Computed values

the AbA–BcB–AbA–BaB stacking configuration of 4-layer MoS2 (sites lettered from the bottom, anions in capitals) was studied in r2SCAN+rVV10, where its Δz between the facing atomic planes of layers 1 and 2 (bottom layer = 1) equals 3.100 Å, its Δz between the facing atomic planes of layers 2 and 3 (bottom layer = 1) equals 3.092 Å and its Δz between the facing atomic planes of layers 3 and 4 (bottom layer = 1) equals 3.120 Å.